DFT results

We ran DFT (LDA) on Au2Ga2Sn (space group P63/mmc) and found that its DOS near E_F (about ±0.4 eV) is 0.336 states/eV per atom.
We ran hybrid DFT (HSE06) on nickel replacing palladium (NiPd) in BaPdAg2Ga4 (space group #166) (substitution level 1/4) and found that its ΔE_sub is 0.9 eV.
We ran DFT-PBEsol on NbIr3 (space group #221) and found that its DOS near E_F (about ±0.4 eV) is 0.429 states/eV per atom.
When a (1 1 0) slab of SnPtO4 (space group #109) (slab thickness = 6.9 Å) is calculated with hybrid DFT (HSE06), the ionization potential (IP) is 7.8 eV.
When Y2Zn2Al (space group #127) is calculated with DFT (r2SCAN), the average volume per atom is 22 Å^3/atom.
When IrSF (space group #156) is calculated with rVV10, the frequency of the lowest Γ-point optical mode (negative values denote imaginary frequencies) is 221.8 cm-1.
We ran vdW-DF3-opt1 on a (0 0 1) slab of potassium manganate(VII) (space group #62) (slab thickness = 11.1 Å) and found that its calculated bandgap is 2.1 eV.
When a (10-10)-oriented film of Nb4V2C3 (approximately 9 Å in thickness, {11-20}-oriented in the parent hexagonal frame, tungsten in place of the outermost niobium) is calculated with vdW-DF, the DOS near E_F (about ±0.2 eV) is 0.741 states/eV per atom, the near-E_F spin polarization is -5.64 % and the maximum local spin moment is 0.523 μB.
When the (100) surface of U2W (space group I4/mmm) (5.1 Å film) is calculated with r2SCAN+SOC (remark: doubtful: it includes the strain energy of another functional's geometry), the surface energy γ is 2.4 J/m2.
We ran DFT-PBEsol on Ni2B2ClF9 (space group #1) (near configuration) (remark: not the ground state) and found that its calculated E_LUMO − E_HOMO is 0.368 eV.
We ran DFT (r2SCAN) on chalcopyrite zinc tin antimonide and found that its ΔE_f is -0.1 eV atom⁻¹.
We ran DFT (r2SCAN) on a (1 0 0) slab of Cu2InAlTe4 (space group #121) (slab thickness = 12.2 Å) and found that its surface energy γ is 0.6 J/m2.
We ran hybrid DFT (HSE06) on a (0 0 1) slab of FePt2 (space group #141) (slab thickness = 17.2 Å) (remark: doubtful: it includes the strain energy of another functional's geometry) and found that its surface energy γ is 2.1 J/m2.
When tin replacing bismuth (SnBi) in NaMnBi (space group #129) (substitution level 1/8) is calculated with MS-B86bl (remark: doubtful: it includes the strain energy of another functional's geometry), the ΔE_sub is 0.7 eV.
We ran PBEsol+DMFT on Ti2VSn2S10 (space group #12) and found that its largest persistent d-electron local moment in the paramagnet is 1.056 μB, its largest instantaneous d-shell moment m_inst is 1.905 μB and its quasiparticle mass renormalization is 2.413.
We ran MACE-MPA-0 (machine-learned potential) on aluminum replacing germanium (AlGe) (site 2 of 2) in La5Ge2Te (space group #69) (substitution level 1/8) and found that its ΔE_sub is 1.1 eV.